According to r2SCAN-D4/SMD//B3LYP-D4 with no outer waters, the aqueous conversion of [Co(C3H2O4)(OH)(H2O)3] (octahedral, singlet, ligand bound by 2 carboxyl O) to [Co(C3H2O4)(OH)(H2O)3] (octahedral, quintet, ligand bound by 2 carboxyl O) (ligand, in any protonation state: malonate) (remark: not checked against measurements) has a ΔG⦵ at 25 °C of 16.2 kJ mol⁻¹. According to HSE06, the Nb(Hf)-F(O) associate in monoclinic HfO2 (P2_1/c) (charge +1, spin 1/2, on the O site with 3 Hf at a mean 2.08 Å, about C1 symmetry, nucleus: Hf with 7 O at 2.04 to 2.25 Å, 3.56 Å from the atom with the most spin) (remark: hardly checked against measurements for such a metal; the isotropic part lacks core polarization) has a ¹⁷⁷Hf HFC principal value A_ii (lowest in magnitude) of 7.60 MHz, a ¹⁷⁷Hf A-tensor eigenvalue of intermediate magnitude of 8.23 MHz and a ¹⁷⁷Hf principal hyperfine coupling constant (largest in magnitude) of 9.23 MHz. According to r2SCAN+rVV10, CF4 adsorbed on bare β-Si3N4(0001) (coverage 0.67 per nm², intact) (remark: the surface is metastable, as it has a lower form; at best metastable, as a reacted form is lower in r2SCAN+rVV10) has a shortest F(adsorbate)-Si(surface) bond length of 1.96 Å and a largest C-F bond length change upon adsorption of 0.109 Å. At the RPBE level, a lone Ti ad-atom on Hf(0001) (remark: the same calculation in r2SCAN+rVV10 missed its lab check on barriers; the slab's magnetism may be an artefact) shows a lowest-barrier direction's hop activation energy of 0.066 eV. At the RPBE//rev-vdW-DF2 level, the transfer of one iodine atom from ScI3* to the surface, leaving ScI2*, on Al3Sc(111) (Al/Sc-terminated, 3.4 preadsorbed CH3CH(CH2)CH3/nm²) (supercell area of 1.16 nm²) (remark: the layer rearranges into a higher form than its reference, and a lower one may exist; the barrier may be too high, as the path starts above the reactants' lowest state; the saddle has no imaginary mode on a rigid slab; the reactant is unbound in this method, so this means little) shows an activation energy from the adsorbed reactant of 0.18 eV. At the r²SCAN level, a Mn(i) center in B4C (Cm) shows a minimum Mn–B interatomic distance in charge state +2 of 2.04 Å, a minimum Mn–B interatomic distance in charge state +1 of 2.02 Å, a minimum Mn–B interatomic distance in charge state -1 of 1.90 Å and a minimum Mn–B interatomic distance in charge state -2 of 1.93 Å. According to PBEsol on HSE06 geometries, Al on Si's site next to Ga on Si's site in alpha-quartz SiO2 (P3221) (charge -1, spin 1/2, about C1 symmetry, nucleus: Si with 4 O at 1.58 to 1.62 Å, 3.91 Å from the atom with the most spin) has an integrated spin magnetization in the atom's Voronoi volume of 0.001 electrons. According to PBE0-D3(BJ)/SMD//B3LYP-D4, F⁻ attack on the germanium model cluster Ge(GeH3)(OH)2-GeH3 with Ge–Ge bond rupture in aqueous solution (no explicit water beyond the model, etchant concentration 1 mol·L⁻¹, associative mechanism) (remark: this method missed its lab check; with so few waters the separated reactants lie too high, so the etchant seems too reactive) has a free energy of the pre-reaction complex with respect to the isolated reactants at 25 °C of -26.0 kJ mol⁻¹, an activation free energy from the separated reactants to the first transition state (Ge–F bond formation) at 25 °C of -7.5 kJ mol⁻¹, a relative Gibbs energy of intermediate 1 (adduct, 25 °C, separated reactants = 0) of -20.5 kJ mol⁻¹, a Gibbs energy change from the separated reactants to transition state 2 (Ge–Ge bond scission) at 25 °C of 25.7 kJ mol⁻¹, a Gibbs free energy of the second intermediate (bond cleaved, new group on the central atom) relative to the separated reactants at 25 °C of 19.2 kJ mol⁻¹ and a Gibbs free energy of TS3 (H transfer) relative to the separated reactants at 25 °C of 42.9 kJ mol⁻¹. At the PBEsol level, the band of the symmetric C-H stretch of CH3 bonded to Al (the lower in wavenumber of 2 such; one mode per cell) at the reacting site before the step AlMe2* → AlMe* + Me* (earlier: AlMe3 monomer dissociates at its bond to Me) on bare amorphous InGaZnO4 (1.2 nm² cell) (remark: not checked against measurements; one small patch, and a learned potential made the glass; rough, from few k-points) shows a per-cell infrared absorption intensity summed over x and y in the surface plane of 64 km/mol. At the r2SCAN+rVV10 level, a bilayer of GaSe-type GaInS2 (S-In-Ga-S from the bottom) on PtSe2 with its upper layer shifted 7/12 of the cell's long diagonal from AbC CaaC stacking (sites lettered from the bottom, anions in capitals, strained to a common lattice, AbC AbbA is at 1/3) (remark: not checked against measurements) shows an energy relative to AbC AbbA stacking of 5.42 meV per unit cell, a vertical distance between the nearest atomic planes of adjacent layers of 3.179 Å and an electrostatic potential difference (vacuum above minus vacuum below) of 438.3 mV. At the RPBE//rev-vdW-DF2 level, CH3CHI(ads) on Rh(111) (1.9 CH3C5H4/nm² preadsorbed) (supercell area of 1.57 nm²) (remark: the same calculation in rev-vdW-DF2 missed its lab check on clean surfaces; an adsorbed state may be short-lived) shows a ΔE_form with CH4, HI and H2 gases as the energy reference of 2.86 eV. At the r2SCAN+rVV10 level, Cu_4 cluster on the clean distorted cubic TaN(100) surface (lowest-energy structure found, unreacted with the surface) (remark: this method missed its lab check; the slab's magnetism may be an artefact; a soft, vacancy-free slab, unlike the real crystal) shows an E_b/n relative to isolated adatoms (positive = attractive) of 0.67 eV. According to PBEsol, random substitution of silicon by hafnium in NiSi (Pnma) (12.0 defects per 100 lattice sites, i.e. 24% of the Si sublattice) (remark: the lattice partly rebuilt itself on relaxing; a cell changed shape, which a film might not allow; not fully relaxed) has a d_min(Hf–Hf) of 2.92 Å, a d_min(Hf–Si) of 2.62 Å, a d_min(Hf–Ni) of 2.43 Å, a d_min(Si–Si) of 2.40 Å, a d_min(Si–Ni) of 2.15 Å and a d_min(Ni–Ni) of 2.26 Å. At the r2SCAN-D4//ωB97X-D3(BJ) level, the gas-phase dissociative electron attachment e⁻ + BMe2(CH2SiMe3) → BMe(CH2SiMe3) + CH3⁻ (remark: not checked against measurements) shows a minimum energy thermochemically required for the reaction at 0 K of 4.17 eV. At the rev-vdW-DF2 level, the band of the antisymmetric C-H stretch of CH3 bonded to Mo and Si (2 modes per cell) at the reacting site after the step SiMe3(NMe2) → SiMe3* + NMe2* on bare Mo(110) (1.1 nm² cell) (remark: the product may have lower forms) shows a mean internuclear distance r of the bonds taking part in the stretch of 1.103 Å. According to a mean-field microkinetic model on RPBE//rev-vdW-DF2 (worse than guessing on published processes), the Ru(acac)3/NH3 thermal ALD process for Ru on Ru(10-11) (doses: 10 Pa for 2 s then 100 Pa for 10 s, with 5 s purges, acac: acetylacetonate) (remark: this model missed its lab check; the precursor already loosens a ligand as it lands; the model has no sink for the precursor's carbon, so any that stays limits growth; no growth of Ru; that may be false, as this functional puts deposition too far uphill) has a net GPC (Ru, 100 °C) of 0.00 atoms/nm², a net GPC (Ru, 200 °C) of 0.00 atoms/nm², a net GPC (Ru, 300 °C) of 0.00 atoms/nm² and a net GPC (Ru, 400 °C) of 0.00 atoms/nm². At the rev-vdW-DF2 level, SiH4* → SiH3* + H* on Ir(211) precovered with 14.6 F/nm² (supercell area of 1.09 nm²) (remark: this method missed its lab check on clean surfaces' barriers; the layer rearranges into a lower form than its reference; it may split as it lands; the layer has a lower arrangement that the search missed; counts from the reactant's rearranged layer; the top may be too high, as its layer is in a higher form than the reactant's; the barrier may be too low, as DFT didn't follow the whole path) shows an activation energy from the adsorbed reactant of 0.94 eV. According to r²SCAN, BP (F-43m) (under uniaxial tension along [110], all other stress components relaxed) (remark: past the first instability in r2SCAN) has a true tensile stress at 22.5% strain of 43.4 GPa, a true tensile stress at 25% strain of 43.9 GPa, a true tensile stress at 27.5% strain of 44.1 GPa, a true tensile stress at 30% strain of 43.9 GPa and a true tensile stress at 32.5% strain of 43.2 GPa. At the RPBE//rev-vdW-DF2 level, CH2CH(CH2)NC(CH3)NC(CH2)CH2* → CH3CNCH(CH2)CH2* + CH2C(CH2)N* on Al-terminated NiAl(100) shows an activation energy from the adsorbed reactant of 1.15 eV. According to r2SCAN ΔSCF on r2SCAN+rVV10 geometries, a C atom (in C6H18HfN3; bonded to 3 H and N; one of 6 alike) of the adsorbed product of the step O-H* + Hf(NMe2)4 → O-Hf(NMe2)3* + HNMe2 on hydroxyl-terminated hexagonal La2O3(0001) with a surface OH density of 10.0 nm⁻² (adsorbed at an areal density of 0.83/nm²) (remark: not checked against measurements; one of several forms of this termination; the surface is metastable, as it has a lower form; the product may have lower forms) has an initial-state C 1s binding energy shift vs. C bonded to 3 H and N in gas-phase Hf(NMe2)4, mean of 8 such atoms of -1.00 eV. At the PBE0-D4//rev-vdW-DF2 level, solid Hg(S2CNMe2)2 (molecular crystal, space group C2/c, Z = 2 in the primitive cell) (remark: the same calculation in rev-vdW-DF2 missed its lab check on differences between like compounds; melting and decomposition are ignored; this method overstates metal-organics' vapor pressures, on average over tenfold; the molecule's bonding changes as it leaves the crystal; a very soft mode may overstate the entropy and pressure) shows a vapour pressure at 25 °C expressed as log₁₀(p/Pa) of -8.1, a vapour pressure at 175 °C expressed as log₁₀(p/Pa) of 0.8, a vapour pressure at 225 °C expressed as log₁₀(p/Pa) of 2.6, a vapour pressure at 275 °C expressed as log₁₀(p/Pa) of 4.0 and a sublimation point at 1 Torr of 484 K. At the HSE06 level, the H(i)-Cl(S) associate in 2H-MoS2 (P6_3/mmc) (2H polytype, at the measured lattice, charge -1, Cs symmetry, local vibrational mode: the highest of 4, mainly a stretch of Mo-H) shows a harmonic frequency calculated in the 72-atom host supercell with one k-point of 1307 cm^-1. At the LDA on r2SCAN+rVV10 geometries level, a Pca2_1 Hf0.5Zr0.5O2 (011) slab in vacuum (8 cation layers) (polarization along c, alternating Hf/Zr cation planes, biaxially strained by -3%, bare surfaces) (remark: not checked against measurements) shows a relative energy of the identically strained bulk counterpart (unstrained monoclinic P21/c bulk taken as zero) of 75.0 meV per cation. According to PBEsol ΔSCF on r2SCAN+rVV10 geometries, a surface F atom (bonded to Si of the adsorbate; 0.1 Å below the adsorbate-free surface's top heavy atom) beside reacted trisilylamine (split into FH8NSi3 (with F from the slab, with no bond to the surface) and H (on Si)) on F-terminated Si(100)-(2×1) (one F per dimer atom) (adsorbed at an areal density of 0.85/nm²) (remark: its lab check passed, but had no case like this; other products may be lower) has a binding energy E_b of the fluorine 1s level with respect to the vacuum level of the surface without adsorbates (calibrated to one measured line) of 691.76 eV. At the r²SCAN level, a freestanding nanowire (growth direction [001], diameter 0.44 nm) of Al3Hf (I4/mmm) (tI8 D0₂₂ lattice, 8 atoms per period, as Al6Hf2, at 300 K, current parallel to the wire) (remark: not checked against measurements; partly reconstructed from the ideal cut; magnetic here, unlike the bulk, perhaps spuriously) shows a G_ball (ΔE_F = -0.2 eV) of 1.68 G₀, a G_ball (ΔE_F = -0.1 eV) of 1.38 G₀, a G_ball (ΔE_F = +0.1 eV) of 1.00 G₀ and a G_ball (ΔE_F = +0.2 eV) of 0.988 G₀. According to ωB97X-D3(BJ), the gas-phase ligand exchange Ni(Me-amd)2 + BH3 → NiH(Me-amd) + BH2N(C(CH3)(NCH3))(CH3) (Me-amd: N,N'-dimethylacetamidinate) has a length of the reacting Ni–N bond in the first reactant of 1.92 Å, a Mayer bond order in reactant 1 of the Ni–N bond involved in the reaction of 1.21, a Hirshfeld atomic charge on nickel in reactant 1 of 0.18 e, a d(B–H) of the reacting bond in the second reactant of 1.20 Å, a MBO(B–H) for the reacting bond in the second reactant of 0.98 and a Hirshfeld atomic charge q(B) in the second reactant of 0.18 e. At the PBEsol on HSE06 geometries level, the H(i)-Al(Si) associate in hafnon (HfSiO4) (q = +1, S = 1/2, approximately C1 symmetry) shows a summed spin population Σρ(Al) of 0.00 electrons, a summed spin population Σρ(H) of 0.00 electrons, a summed spin population Σρ(Hf) of -0.03 electrons, a summed spin population Σρ(O) of 1.03 electrons and a summed spin population Σρ(Si) of -0.01 electrons. At the r²SCAN level, an In atom (bonded to 6 O; 3.70 Å from the defect) at an O vacancy holding two H (charge 0; as two H on metals; the missing O was bonded to 1 In, 1 Ga and 1 Zn; nearest metals Ga at 1.8 Å, Zn at 1.9 Å, In at 2.2 Å, Ga at 3.2 Å and Ga at 3.5 Å) in amorphous 3:2:1 indium-gallium-zinc oxide (remark: such values missed their lab check, which had only other elements; a learned potential made the glass; the sign means little, as η is near 1) shows a ¹¹⁵In C_Q of 235 MHz and an EFG asymmetry parameter η of 0.93. According to LAK on r2SCAN geometries, an In atom (bonded to 6 O at 2.08 to 2.30 Å) in amorphous In-Ga oxide (In:Ga = 1:1) (defect-free, quenched sample 6) (remark: such values missed their lab check, which had only other elements; a learned potential made the glass) has a ¹¹⁵In C_Q of 259 MHz. According to r2SCAN on HSE06 geometries, Ga on Si's site next to Sc on Si's site in 4H-SiC (P63mc) (4H polytype, charge -1, spin 1/2, on the hexagonal site of Si and the quasi-cubic site of Si, about Cs symmetry, nucleus: C with 4 Si at 1.87 to 1.90 Å, 2.82 Å from the atom with the most spin, mean of 2 alike) (remark: in a test radical the isotropic part was over 25% off the all-electron value) has an isotropic ¹³C hyperfine coupling constant of 15.9 MHz and a ¹³C anisotropic hyperfine parameter b (A∥ = a + 2b) of 6.30 MHz. According to transition-state theory on HSE06-D3(BJ)//r2SCAN+rVV10, the reaction SiH2Cl* → SiH2* + Cl* (decomposition of an adsorbed fragment; the group's Cl moves to a surface Si atom that is three or more bonds from its site, and its Si atom bonds to a surface Si atom that is two bonds from its site) at the two atoms of one dimer (Si-SiH2Cl and Si-Cl) on otherwise bare Si(001)-(2×1) with one P atom immediately beneath the site (2.36 nm² supercell) (remark: r2SCAN+rVV10 missed its lab check on barriers; the reference surface relaxed to a lower form) has a log10(k/s⁻¹) from the start of the reaction path at 400 °C of 10.2, a log10(k/s⁻¹) from the start of the reaction path at 600 °C of 10.6, a log10(k/s⁻¹) from the start of the reaction path at 800 °C of 10.9 and a log10(k/s⁻¹) from the start of the reaction path at 1000 °C of 11.0. According to r²SCAN, Cu on Al's site in α-Al2O3 (R-3c) (net spin 1 μB at charge -1 and 0 μB at charge -2) (remark: from an extrapolated curve; such barriers missed their lab check, and real ones can be far lower) has a classical hole trapping barrier from configuration-coordinate potential energy curves, defect charge -2 before capture of 1.50 eV.